At the PBEsol on HSE06 geometries level, a Ti dopant on a Hf site (TiHf) in hafnium dioxide in Pca21, No. 29 (charge state +1, total spin 1/2, approximate point group C1) (remark: a lower, rearranged state exists; the electron may be partly the host's own) shows a N↑ − N↓ summed over all Hf atoms of -0.02 electrons, a N↑ − N↓ summed over all O atoms of 1.04 electrons and a N↑ − N↓ summed over all Ti atoms of -0.02 electrons.